Simulation summary

Q: What does rev-vdW-DF2 give for Br on S's site in free-standing monolayer 2H-MoS2 (remark: a further charge may be stable)?
A: The favored charge state with the Fermi energy at the gap centre is 1 e.

Task: estimate the HSE06 hybrid DFT result for an adatom of Au on free-standing monolayer WS2 (2H) under 2% biaxial compression.
Answer: favored charge state with the Fermi energy at the gap centre 0.00 e, most positive stable charge state 1 e and lower end of the range of stable charges -1 e

Task: estimate the HSE06 hybrid DFT result for Ni_Mo defect in a free-standing 2H-MoSe2 monolayer.
Answer: favored charge state with the Fermi energy at the gap centre 0.00 e, most positive stable charge state 1 e and lower end of the range of stable charges -1 e

Task: estimate the dielectric-dependent range-separated hybrid r2SCAN result for Ru on W's site in free-standing monolayer 2H-WSe2 (remark: a charge is only barely stable).
Answer: favored charge state with the Fermi energy at the gap centre 0.00 e, most positive stable charge state 2 e and lower end of the range of stable charges -1 e

Q: What does dielectric-dependent range-separated hybrid r2SCAN give for free-standing 2H-MoTe2 monolayer with an adsorbed Li atom?
A: The favored charge state with the Fermi energy at the gap centre is 1 e, the most positive stable charge state is 1 e and the lower end of the range of stable charges is 0.00 e.

Q: What does r2SCAN+rVV10 give for O_ad on free-standing monolayer PdSe2 (pentagonal)?
A: The favored charge state with the Fermi energy at the gap centre is 0.00 e.

Task: estimate the HSE06 hybrid DFT result for the Cr adatom defect in free-standing monolayer h-BN (remark: a further charge may be stable).
Answer: favored charge state with the Fermi energy at the gap centre 0.00 e, most positive stable charge state 1 e and lower end of the range of stable charges 0.00 e